Calculations on an ordered monolayer of the thiol C6H6S (R-SH → RS* + ½ H2, R = phenyl) on pristine (111) facet of Ni with BEEF-vdW on rev-vdW-DF2 geometries (remark: not checked against measurements; a small difference, which magnifies errors; at one density or more, a ring has leant over, and binds through its carbons) yield a ΔE per added molecule (3.21 → 3.85 molecules/nm², ΔE < 0 favorable) of -2.1 eV and a ΔE per added molecule (3.85 → 4.81 molecules/nm², ΔE < 0 favorable) of -1.9 eV.
With r2SCAN+rVV10 on rev-vdW-DF2 geometries, we obtain for an ordered monolayer of the phosphonic acid C8H19O3P (R-PO(OH)2 → RPO3H* + ½ H2, R = octyl) on pristine (111) facet of Pt (remark: not checked against measurements; a small difference, which magnifies errors; at one density or more, includes a rearrangement of the surface) a ΔE per added molecule (3.75 → 4.28 molecules/nm², ΔE < 0 favorable) of -1.4 eV and a ΔE per added molecule (4.28 → 5.00 molecules/nm², ΔE < 0 favorable) of -1.8 eV.
With rev-vdW-DF2, we obtain for an ordered monolayer of the carboxylic acid C8H8O2 (R-COOH → RCOO* + ½ H2, R = benzyl) on bare Ru(0001) (remark: not checked against measurements; a small difference, which magnifies errors) a ΔE per added molecule (3.17 → 3.97 molecules/nm², ΔE < 0 favorable) of -2.3 eV and a ΔE per added molecule (3.97 → 4.54 molecules/nm², ΔE < 0 favorable) of 0.2 eV.
Calculations on an ordered monolayer of the carboxylic acid C5H10O2 (R-COOH → RCOO* + ½ H2, R = butyl) on bare CoSi2(111), ending in a Si-Co-Si trilayer with rev-vdW-DF2 (remark: not checked against measurements; a small difference, which magnifies errors; at one density or more, includes a rearrangement of the surface) yield a ΔE per added molecule (4.10 → 5.47 molecules/nm², ΔE < 0 favorable) of 0.6 eV.
With r2SCAN+rVV10 on rev-vdW-DF2 geometries, we obtain for an ordered monolayer of the carboxylic acid C7H6O2 (R-COOH → RCOO* + ½ H2, R = phenyl) on adsorbate-free NiAl(110) (remark: not checked against measurements; a small difference, which magnifies errors) a ΔE per added molecule (3.46 → 4.33 molecules/nm², ΔE < 0 favorable) of -2.2 eV.
With BEEF-vdW on rev-vdW-DF2 geometries, we obtain for an ordered monolayer of the alcohol C18H38O (R-OH → RO* + H*, R = octadecyl, H* on a surface anion) on rutile TiO2, clean (110) surface (remark: not checked against measurements; sensitive to the slab's thickness; a small difference, which magnifies errors; at one density or more, protons moved, so the layer isn't quite the equation's product) a ΔE per added molecule (2.61 → 3.49 molecules/nm², ΔE < 0 favorable) of -1.8 eV.
With rev-vdW-DF2, we obtain for an ordered monolayer of the alcohol C8H18O (R-OH → RO* + ½ H2, R = octyl) on pristine (111) facet of Ag (remark: not checked against measurements; a small difference, which magnifies errors) a ΔE per added molecule (3.97 → 4.63 molecules/nm², ΔE < 0 favorable) of -0.5 eV and a ΔE per added molecule (4.63 → 5.56 molecules/nm², ΔE < 0 favorable) of -0.1 eV.